Calculated properties

Task: estimate the r²SCAN result for the (111) surface of Ti2C [Fd-3m].
Answer: work function φ 4.59 eV

Q: What does r²SCAN+rVV10 give for orthorhombic BeZnTe2 [Cmmm]?
A: The cell volume per atom is 26.5 Å3/atom.